According to GGA-PBEsol, Cu2TlGaS4 (space group I-4) has a lowest optical phonon at the zone centre (negative if imaginary) of 66.25 cm⁻¹.
At the r²SCAN level, tetragonal ordered In₀.₈Ga₀.₂P (space group I4̄, No. 82) shows an energy of formation of -0.40 eV/atom.
At the PET-OMAD-S+D3(BJ) (machine-learned potential) level, tetragonal ordered Mg₀.₅Zn₀.₅Te (space group P4̄m2, No. 115) shows a volume of 29.4 Å³/atom.
According to AM05, Ta5W4 (space group P-3m1) has a density of states within about 0.2 eV of the Fermi level of 0.795 states/eV per atom.
At the PET-OMAD-S (machine-learned potential) level, rhombohedral In₃B₂P₂Sb₃ (space group R3m, No. 160) shows an energy of formation of 0.37 eV/atom.
At the GGA-PBEsol level, rhombohedral CaAuZn₂ (space group R3m, No. 160) shows a lowest optical phonon at the zone centre (negative if imaginary) of 40.22 cm⁻¹, a resistivity from phonons at 300 K (in the basal plane) of 19.11 μΩ cm, a resistivity from phonons at 300 K (along c) of 51.69 μΩ cm, an electron-phonon coupling constant λ of 0.912 and an electrons' mean free path at 300 K of 4.499 nm.
According to r2SCAN+D3(BJ)-ATM, monoclinic In₂Ga₃As₄Sb (space group Cm, No. 8) has a calculated band gap of 0.38 eV.
According to DD-r2SCANH, tetragonal AgMg₂GaS₄ (space group I4̄2m, No. 121) has a calculated smallest direct gap of 4.086 eV.